First-principles data

Compound; System; Method; Remark; Result
amorphous HfO2 with an initial OH coverage of 6.7 nm⁻², after substitution of 5.0 OH/nm² by F; reaction OH(surface) + HF(g) → F(surface) + H2O(g), 1.20 nm² slab cell; RPBE//r2SCAN+rVV10; "not checked against measurements; a rebuilt layer, which a real surface needn't reach; one patch of a glass that a learned potential made"; "mean reaction energy (from zero up to this coverage) -0.55 eV; mean reaction energy (from 3.3 per nm² up to this coverage) -0.40 eV"
initially bare Ir(111), after adsorbing 7.9 I per nm²; reaction I(g) → I(surface), 0.76 nm² cell; rev-vdW-DF2//r2SCAN+rVV10; r2SCAN+rVV10 missed its lab check; mean reaction energy (from zero up to this coverage) -2.41 eV
Br-covered Cu(111) at a coverage of 6.1 Br atoms/nm², starting from the clean surface; reaction Br(g) → Br(surface), 0.66 nm² slab cell; rev-vdW-DF2//r2SCAN+rVV10; r2SCAN+rVV10 missed its lab check; mean reaction energy (from zero up to this coverage) -3.10 eV
initially bare bixbyite In2O3(111) surface at an adsorbed HF coverage of 0.6 nm⁻²; reaction HF(g) → HF(surface, split or whole), 1.78 nm² slab cell; rev-vdW-DF2//r2SCAN+rVV10; not checked against measurements; mean reaction energy (from zero up to this coverage) -1.86 eV
Si(100)-(2×1), with one H on each dimer atom, after replacing 5.1 H per nm² by Cl; reaction H(surface) + 1/2 Cl2(g) → Cl(surface) + 1/2 H2(g), 1.18 nm² cell; HSE06//r2SCAN+rVV10; r2SCAN+rVV10 missed its lab check on metals; mean reaction energy (from zero up to this coverage) -1.60 eV
HBr/β-Ga2O3(010) (reconstructed, initially bare, HBr coverage 5.1 nm⁻²); reaction HBr(g) → HBr(surface, split or whole), 1.37 nm² slab cell; rev-vdW-DF2//r2SCAN+rVV10; "not checked against measurements; a rebuilt layer, which a real surface needn't reach"; "mean reaction energy (from zero up to this coverage) -2.04 eV; mean reaction energy (from 2.9 per nm² up to this coverage) -1.74 eV"
AlN(10-10), with one NH2 on each top Al and one H on each top N, after adsorbing 8.6 HF per nm²; reaction HF(g) → HF(surface, split or whole), 0.93 nm² slab cell; r2SCAN+rVV10; "not checked against measurements; a rebuilt layer, which a real surface needn't reach"; "mean reaction energy (from zero up to this coverage) -1.83 eV; mean reaction energy (from 6.5 per nm² up to this coverage) -1.99 eV"
initially clean rutile TiO2(110) with 5.2 O atoms per nm² each replaced by 2 F atoms; reaction O(surface) + 2 HF(g) → 2 F(surface) + H2O(g), 1.15 nm² slab cell; HSE06//r2SCAN+rVV10; "not checked against measurements; sensitive to the slab's thickness"; "mean reaction energy (from zero up to this coverage) -1.27 eV; mean reaction energy (from 3.5 per nm² up to this coverage) -0.84 eV"